First-principles data

## spinel zinc chromite
r²SCAN+U results
magnitude of e²qQ/h at the Cr site: 2.51 MHz
highest-frequency Cr NQR line: 1.28 MHz
oxygen electric field gradient (V<sub>zz</sub>): 2.13 ×10²¹ V/m²
EFG asymmetry (O): 0.01
magnitude of e²qQ/h at the O site: 1.32 MHz
highest-frequency O NQR line: 0.396 MHz

## C20H20I3N4O2Re (P-1)
r²SCAN+rVV10 results
magnitude of e²qQ/h at the O site: 5.02 MHz
highest-frequency O NQR line: 1.51 MHz

## Ba<sub>3</sub>CoMn<sub>2</sub>O<sub>9</sub> (C2/m, monoclinic)
r²SCAN+U results
magnitude of e²qQ/h at the Mn site: 4.19 MHz
highest-frequency Mn NQR line: 1.21 MHz

## RbAgH2Br4 (I222)
r²SCAN+rVV10 results
magnitude of e²qQ/h at the Br site: 183 MHz
highest-frequency Br NQR line: 96.9 MHz

## K<sub>2</sub>LiSrBr<sub>5</sub> (Cmc2<sub>1</sub>, orthorhombic)
r²SCAN+rVV10 results
magnitude of e²qQ/h at the Sr site: 17.8 MHz
highest-frequency Sr NQR line: 2.75 MHz

## Ca<sub>2</sub>InTaO<sub>6</sub> (C2/m, monoclinic)
r2SCAN results
magnitude of e²qQ/h at the In site: 56.5 MHz
highest-frequency In NQR line: 8.64 MHz
tantalum electric field gradient (V<sub>zz</sub>): -4.86 ×10²¹ V/m²
EFG asymmetry (Ta): 0.56
magnitude of e²qQ/h at the Ta site: 373 MHz
highest-frequency Ta NQR line: 77.3 MHz

## Sr2TiRh4As3 (P-4m2)
r2SCAN results
magnitude of e²qQ/h at the Ti site: 9.30 MHz
highest-frequency Ti NQR line: 1.99 MHz

## SrCa<sub>2</sub>Cu<sub>2</sub>Ge<sub>2</sub> (R-3m, rhombohedral)
r2SCAN results
magnitude of e²qQ/h at the Ca site: 2.46 MHz
highest-frequency Ca NQR line: 0.528 MHz
copper electric field gradient (V<sub>zz</sub>): 8.35 ×10²¹ V/m²
EFG asymmetry (Cu): 0.00
magnitude of e²qQ/h at the Cu site: 44.4 MHz
highest-frequency Cu NQR line: 22.2 MHz

## NaSrLaF6 (P3)
r2SCAN results
magnitude of e²qQ/h at the Sr site: 7.05 MHz
highest-frequency Sr NQR line: 1.18 MHz
lanthanum electric field gradient (V<sub>zz</sub>): -2.87 ×10²¹ V/m²
EFG asymmetry (La): 0.00
magnitude of e²qQ/h at the La site: 14.3 MHz
highest-frequency La NQR line: 3.06 MHz

## La<sub>5</sub>PdGa<sub>2</sub> (Pbam, orthorhombic)
r2SCAN results
magnitude of e²qQ/h at the Ga site: 11.8 MHz
highest-frequency Ga NQR line: 5.94 MHz

## NaLiPbCl<sub>4</sub> (Imma, orthorhombic)
r²SCAN+rVV10 results
magnitude of e²qQ/h at the Li site: 0.051 MHz
highest-frequency Li NQR line: 0.028 MHz
lead electric field gradient (V<sub>zz</sub>): -7.14 ×10²¹ V/m²
EFG asymmetry (Pb): 0.04

## BaSr<sub>2</sub>In<sub>2</sub>Sb<sub>4</sub> (C2/m, monoclinic)
r²SCAN+rVV10 results
magnitude of e²qQ/h at the Sr site: 17.2 MHz
highest-frequency Sr NQR line: 2.86 MHz
indium electric field gradient (V<sub>zz</sub>): -4.92 ×10²¹ V/m²
EFG asymmetry (In): 0.80
magnitude of e²qQ/h at the In site: 91.8 MHz
highest-frequency In NQR line: 14.5 MHz